Simulation summary

| formula | case | method | remark | result |
|---|---|---|---|---|
| the reaction CCCCC* → CCC* + C2* on Al/Ni-terminated NiAl(110) | - | optB88-vdW//rev-vdW-DF2 | the same calculation in rev-vdW-DF2 missed its lab check | energy barrier for the surface reaction from the adsorbed initial state 1.17 eV |
| N at the Σ5 symmetric tilt grain boundary on the (310) plane with [001] tilt axis in fcc Ir | area per solute atom of 0.94 nm² | r2SCAN meta-GGA | only its sign was checked against measurements | solute-induced change in the work of separation per solute atom in the Rice-Wang model, lowest-energy site on either fracture surface (negative = embrittling) -1.82 eV; ΔW_sep (solute at its lowest-energy fracture-surface site) -0.31 J m⁻² |
| Mo(100) + 1.3 F/nm² (adsorbed on the bare surface) | reaction F(g) → F(surface), surface area of 0.79 nm² per cell | rev-vdW-DF2//r2SCAN+rVV10 | r2SCAN+rVV10 missed its lab check; a rebuilt layer, which a real surface needn't reach; r2SCAN+rVV10's magnetism here may be an artefact | mean energy of reaction for building up this coverage from zero -5.51 eV |
| a-InGaZnO4 (low density, 5.53 g/cc) | O atom (bonded to 2 In, 1 Ga and 1 Zn; 2.36 Å from the defect) at an O vacancy (charge 0; the missing O was bonded to 2 In and 1 Ga; nearest metals In at 1.9 Å, In at 2.0 Å, Ga at 2.9 Å, Zn at 3.9 Å and Zn at 4.0 Å) | HSE06 on r2SCAN geometries | such values missed their lab check; a learned potential made the glass; the sign means little, as η is near 1 | C_Q (e²qQ/h) of ¹⁷O -2.88 MHz |
| H3O⁺-assisted hydrolysis of Si(OH)2F–OSiH3 (a cluster mimicking SiO2) at the Si–O bond in water | no further explicit waters, etchant at 1 mol/L, associative path | r2SCAN-D4/SMD//B3LYP-D4 | this method missed its lab check; the change with temperature is unreliable; with so few waters the separated reactants lie too high, so the etchant seems too reactive | lg(k/s⁻¹) per bond from Eyring theory at 80 °C and c(etchant) = 1 mol/L -0.8; lg(k/s⁻¹) per bond from Eyring theory at 160 °C and c(etchant) = 1 mol/L 0.5 |
| SiO2(101) (α-cristobalite, single SiOH: 4.9 nm⁻²) | Hf atom (in Br2HHfS; bonded to S and 2 Br, and to 2 O of the surface) of the adsorbed product of the step O-HfBr3* + H2S → O-HfBr2(SH)* + HBr (earlier: HfBr4 binds at O-H and loses Br as HBr), adsorbed at an areal density of 0.61/nm² | r2SCAN ΔSCF on r2SCAN+rVV10 geometries | not checked against measurements; the product may have lower forms; less sure for a transition metal in a compound | XPS chemical shift of Hf 4f7/2 vs. Hf bonded to 4 Br in HfBr4(g) -1.01 eV; Hf 4f7/2 binding-energy shift excluding final-state relaxation, relative to Hf coordinated to 4 Br in gaseous HfBr4 -0.56 eV; final-state relaxation contribution to the Hf 4f7/2 chemical shift from hafnium bonded to 4 bromine atoms in the free HfBr4 molecule -0.45 eV |
| w-AlN | molybdenum substitutional on aluminum (MoAl) | DD-RSH-CAM | - | shortest Mo–N separation, defect charge 0 2.05 angstrom; magnitude of the Mo displacement from its lattice site for defect charge 0 0.14 angstrom; shortest Mo–N separation, defect charge -1 2.11 angstrom; magnitude of the Mo displacement from its lattice site for defect charge -1 0.09 angstrom; shortest Mo–N separation, defect charge -2 2.18 angstrom; magnitude of the Mo displacement from its lattice site for defect charge -2 0.17 angstrom |
| La-doped wurtzite AlN with La on 8.33% of cation sites | (0001) film, -3% epitaxial strain, one Al44La4N48 SQS supercell, single-domain state | DFT-LDA | the same calculation in r2SCAN+rVV10 missed its lab check | effective d33 of a film clamped by its substrate, along the film normal 3.00 pm/V |